Q: What does r2SCAN give for V5Mn4Fe in R-3m, #166?
A: The ΔHf is -0.20 eV atom⁻¹.

Task: estimate the HSE06 result for WONH in P3m1, #156.
Answer: calculated bandgap energy 2.16 eV

Q: What does r²SCAN+rVV10 give for YThAsO2 in C2/m, #12?
A: The density is 7.72 g/cm³, the energy relative to the most stable decomposition products is 119 meV atom⁻¹ and the atomisation energy per atom is 7.05 eV atom⁻¹.

Q: What does r2SCAN give for kappa-phase Hf9Os4B?
A: The V/N is 18.4 Å3/atom.

Task: estimate the HSE06 result for ScO2 (scandium dioxide) in C2/m, #12.
Answer: calculated bandgap energy 5.31 eV

Task: estimate the r2SCAN result for the (111) surface of Al5Mo7N14 in Cmcm, #63.
Answer: surface energy σ 2.67 J m⁻²

Q: What does r²SCAN+rVV10 give for ordered K0.75Li0.25Si in P213, #198?
A: The ΔHf is -0.14 eV atom⁻¹.

Q: What does r2SCAN give for Mg4As2Te in I-4m2, #119?
A: The calculated bandgap energy is 1.91 eV.

Q: What does r2SCAN give for Ni4IrN in Cmmm?
A: The max. atomic moment is 0.93 μB, the saturation magnetisation μ_0M_s is 0.00 T, the absolute spin polarisation at the Fermi level is 0.00 % and the energy change from FM to the most stable non-FM ordering is -7 meV per magnetic atom.

Task: estimate the r²SCAN+rVV10 result for the neutral Ge vacancy (V_{Ge}) in olivine-type Mn2GeTe4.
Answer: vacancy-induced Δμ_tot 0.19 μB

Task: estimate the HSE06 result for Cu4Ti3O8 in R-3m, #166.
Answer: calculated bandgap energy 2.05 eV

Task: estimate the r2SCAN result for Ba2ScIr2O2 in I4/mmm, #139.
Answer: V/N 19.6 Å3/atom